Computed values

CsRb2TcBr8 (P2/m) was studied in r2SCAN+rVV10, where its Rb quadrupolar coupling magnitude equals 8.44 MHz, its Rb NQR frequency ν_NQR (highest line) equals 4.25 MHz, its main component Vzz of the EFG tensor at Tc equals -0.72 ×10²¹ V/m², its asymmetry parameter η of the Tc EFG tensor equals 0.92, its Tc quadrupolar coupling magnitude equals 2.25 MHz and its Tc NQR frequency ν_NQR (highest line) equals 0.348 MHz.
Within r2SCAN, C8H6F3IO6S (P-1) is found to have an electronic band gap at the r2SCAN level without SOC of 3.52 eV.
Within r2SCAN, Li2Sc2IrPdSn2 (P-4m2) is found to have an ε2 at 3 eV excluding the intraband (Drude) term of 17 and an ε2 at 5 eV excluding the intraband (Drude) term of 14.
ScHfZn (I4mm) was studied in r2SCAN, where its (ρλ)_max (worst transport axis) equals 34.5 ×10⁻¹⁶ Ω m².
Within r2SCAN shifted to the HSE06 gap, RhNb3(PO4)6 (R3) is found to have a long-wavelength refractive index of 1.83, an electronic dielectric constant of 3.35, an index of refraction n for 589 nm light of 1.89, a long-wavelength birefringence of 0.007, an optical birefringence at 589 nm of 0.008 and an Abbe value of 18.
beta-Pd2As was studied in r2SCAN, where its DOS at the Fermi level equals 0.54 per eV per atom.
Pd8Sn2S (Immm) was studied in r2SCAN, where its ε2 at 3 eV excluding the intraband (Drude) term equals 9.1 and its ε2 at 5 eV excluding the intraband (Drude) term equals 6.0.
Within r2SCAN, Cs4Au7Sn2 (R-3m) is found to have an occupation n_5p per Cs atom of 6.0, a band center ε_5p − EF of occupied Cs states of -10.24 eV, an occupation n_5d per Au atom of 9.8, a band center ε_5d − EF of occupied Au states of -4.50 eV, an occupation n_5s per Sn atom of 1.6 and a band center ε_5s − EF of occupied Sn states of -7.76 eV.
NaPuF5 (P-1) was studied in r2SCAN+U, where its μ_0M_s equals 0.48 T.
Within r2SCAN, HfNi6Al (P4/mmm) is found to have a magnetization M of 0.07 μB/atom.
Within r2SCAN, Ba2ScSbO6 (Fm-3m) is found to have an occupation n_5p per Ba atom of 5.9, an occupied Ba 5p band centre relative to the VBM of -10.25 eV, an occupation n_3d per Sc atom of 1.3, an occupied Sc 3d band centre relative to the VBM of -2.51 eV, an occupation n_5s per Sb atom of 0.7 and an occupied Sb 5s band centre relative to the VBM of -7.52 eV.
Within r2SCAN, Ir2Ga (C2/m) is found to have a compression modulus of 279 GPa.
NaCuIrBr6 (P-31c) was studied in r2SCAN, where its Curie transition temperature equals 48 K, its molecular-field ordering temperature equals 60 K, its Curie-Weiss temperature θCW equals 60 K and its spin wave (SW) bandwidth WSW equals 41 meV.
Within r2SCAN+rVV10 shifted to the HSE06 gap, LaPmO2Br2 (P4mm) is found to have a long-wavelength refractive index of 2.05, an electronic dielectric constant of 4.21, an index of refraction n for 589 nm light of 2.09, a long-wavelength birefringence of 0.048, an optical birefringence at 589 nm of 0.049 and an Abbe value of 37.
Rb4CuF7 (C2/m) was studied in r2SCAN shifted to the HSE06 gap, where its computed absorption onset energy minus bandgap equals 0.02 eV, its E_onset (direct absorption, α = 10/μm) equals 3.64 eV, its direct contribution to the absorption coefficient at 589 nm equals 0.00 per μm and its theoretical maximum power conversion efficiency of a 0.5 μm thick solar cell from direct absorption equals 9.7 %.
CaThBr6 (Pmma) was studied in r2SCAN+rVV10, where its band gap pressure coefficient equals 92.6 meV/GPa, its computed dE_g/d ln V equals -2.05 eV, its computed slope of the minimum direct gap vs. ln(V/V0) equals -2.05 eV and its incompressibility K equals 22.1 GPa.